DFT results

r2SCAN+rVV10 predicts that interstitial phosphorus in stibnite antimony sulfide (Pnma) has a Bader charge on P for defect charge state q = +5 of 1.62 e, a Bader charge on P for defect charge state q = +3 of 0.90 e, a Bader charge on P for defect charge state q = +1 of 0.55 e, a Bader charge on P for defect charge state q = -1 of -0.07 e and a Bader charge on P for defect charge state q = -3 of -0.18 e.

r2SCAN with semicore states predicts that a Zn atom (bonded to 5 O at 1.96 to 2.35 Å) in amorphous In-Zn-O with In:Zn = 1:2 (defect-free, quenched sample 4) (remark: such values missed their lab check; a learned potential made the glass; the sign means little, as η is near 1) has an electric quadrupole interaction constant C_Q(⁶⁷Zn) of -17.1 MHz.

r2SCAN on HSE06 geometries gives a titanium-on-gallium substitution complexed with a lithium-on-gallium substitution in beta-gallium(III) oxide (C2/m) (charge +1, spin 1, on the Ga site with 4 O at a mean 1.84 Å and the Ga site with 6 O at a mean 2.00 Å, about C1 symmetry, nucleus: O with 3 Ga at 1.85 to 2.01 Å, 3.93 Å from the atom with the most spin) (remark: in a test radical the isotropic part was over 25% off the all-electron value) an isotropic hyperfine interaction with the oxygen-17 nucleus of -24.4 MHz and an anisotropic ¹⁷O hyperfine coupling constant b (A∥ = a + 2b) of -16.8 MHz.

r2SCAN predicts that an O atom (bonded to 1 In and 2 Ga; 2.82 Å from the defect) at interstitial H (charge +1; as a hydroxyl; nearest metals Ga at 2.4 Å, In at 2.8 Å, Ga at 2.8 Å, In at 3.0 Å and Ga at 3.1 Å) in amorphous In-Ga-O with In:Ga = 1:2 (remark: not checked against measurements; a learned potential made the glass; without the cell's charged background, about 0.2 eV higher per unit of positive charge; with the core hole its sign may differ) has an O 1s XPS binding energy shift (initial-state approximation) referenced to the mean of all O sites in the defect-free film of -0.06 eV and an initial-state oxygen 1s core-electron binding energy minus that of the same atom without the defect of 0.10 eV.